First-principles data

CaZn2Cu3 in Cmmm by PET-MAD-S 1.6 (machine-learned potential) → ΔEf -0.22 eV per atom
monoclinic Bi4Sb4S6Te3Se3 in Pm by PBE+D3 (remark: doubtful: it includes the strain energy of another functional's geometry) → ΔEf -0.26 eV per atom
trigonal ordered Hf0.75Zr0.25Mn2 in P3m1 by DFT-r2SCAN (remark: doubtful: it includes the strain energy of another functional's geometry) → ΔEf 0.06 eV per atom
orthorhombic Hf2Ti2NbC3N2 in Imm2 by DFT-PBEsol → ΔEf -1.26 eV per atom
trigonal PbSbAsO6 in P312 by DFT-r2SCAN (remark: doubtful: it includes the strain energy of another functional's geometry) → ΔEf -1.45 eV per atom
hexagonal PtTe in P63/mmc by DFT-r2SCAN (remark: doubtful: it includes the strain energy of another functional's geometry) → ΔEf -0.18 eV per atom
rhombohedral TiSn3O8 in R-3 by DFT-r2SCAN (remark: doubtful: it includes the strain energy of another functional's geometry) → ΔEf -2.13 eV per atom
hexagonal GaTe by DFT (LDA) (remark: doubtful: it includes the strain energy of another functional's geometry) → ΔEf -0.30 eV per atom; vs experimental value: GaTe (C2/m): formation enthalpy -78 kJ/mol (298 K, calorimetry)
clinopyroxene MgGeO3 in C2/c by DFT (LDA) (remark: doubtful: it includes the strain energy of another functional's geometry) → ΔEf -2.44 eV per atom; vs experimental value: MgGeO3 (phase not stated): formation enthalpy -1208.3 kJ/mol, or -2.5046 eV/atom (298 K)
monoclinic ZrSnGe4Si2O16 in Cm by DFT-PBE (remark: doubtful: it includes the strain energy of another functional's geometry) → ΔEf -1.88 eV per atom
Sr2Zr2Ir4Ga in C2/m by DFT-PBEsol (remark: doubtful: it includes the strain energy of another functional's geometry) → ΔEf -0.42 eV per atom
tetragonal CdAs2 in I4122 by DFT-r2SCAN → ΔEf -0.15 eV per atom; vs experimental value: formation enthalpy -17.6 kJ/mol (298.15 K)
CaAl2Ge2 in P-3m1 by DFT-PBE → ΔEf -0.38 eV per atom
tetragonal Li4PH in I41/a by DFT-r2SCAN (remark: doubtful: it includes the strain energy of another functional's geometry) → ΔEf -0.59 eV per atom
Y2TaNbO8 in P2 by DFT-PBE → ΔEf -3.20 eV per atom
trigonal MgCdSSe in P3m1 by DFT-PBEsol → ΔEf -0.94 eV per atom
monoclinic Fe4Co in C2/m by DFT (LDA) (remark: doubtful: it includes the strain energy of another functional's geometry) → ΔEf -0.01 eV per atom
rhombohedral ScZnInO4 in R3m by DFT-PBE → ΔEf -2.17 eV per atom
monoclinic Na2Ag4S3 in C2/m by DFT-r2SCAN → ΔEf -0.53 eV per atom
Mn3Cu3Sn2 in Amm2 by DFT-r2SCAN (remark: doubtful: it includes the strain energy of another functional's geometry) → ΔEf 0.05 eV per atom
rhombohedral SrCa3Sc2Ru2O12 in R3 by DFT-PBE → ΔEf -2.48 eV per atom
chalcopyrite AgGaTe2 by DFT (LDA) (remark: doubtful: it includes the strain energy of another functional's geometry) → ΔEf -0.19 eV per atom; vs experimental value: formation enthalpy -119.6 kJ/mol (298 K, EMF)
AlGaP2 in Cm by WC → ΔEf -0.50 eV per atom
SnSSe in Cm, sheet, 1 layer by PBE+D3(BJ) → ΔEf -0.36 eV per atom
In3Ga2Al3P8 in Cm by PET-OMat-S (machine-learned potential) → ΔEf -0.41 eV per atom
rhombohedral MgCdTi2O6 in R3 by MACE-MPA-0 (machine-learned potential) → ΔEf -2.73 eV per atom
monoclinic RbKBa3Sr3 in Pm by DFT-PBE (remark: doubtful: it includes the strain energy of another functional's geometry) → ΔEf 0.11 eV per atom
tetragonal RuPd2NiGe2 in P-4m2 by PET-OMat-S (machine-learned potential) → ΔEf -0.32 eV per atom
monoclinic Sn2Ge3Si7 in Cm by DFT (LDA) (remark: doubtful: it includes the strain energy of another functional's geometry) → ΔEf 0.09 eV per atom
orthorhombic CdAl2O4 in Cmcm by DFT-PBEsol → ΔEf -2.46 eV per atom; vs experimental value: CdAl2O4 (phase not stated): formation enthalpy -2.8413 eV/atom (298 K)
monoclinic NbBr4 in C2/m by r2SCAN+D3(BJ)-ATM → ΔEf -1.28 eV per atom
hexagonal ordered AlAs0.25P0.75 in P63mc by PET-OMat-S (machine-learned potential) → ΔEf -0.59 eV per atom